First-principles data

Compound, Symmetry, System, Method, Tunnelling current at a reverse bias of 0.3 V [log₁₀ of A/cm²], Tunnelling resistance at zero bias [log₁₀ of Ω cm²], Peak forward tunnelling current [log₁₀ of A/cm²]
ZnInGaAs₂S, "Cm, monoclinic", "donors: 5, acceptors: 5, bias: 0.3", "Kwant, on bands from HSE06 with spin-orbit coupling", 5.1, -5, 3.5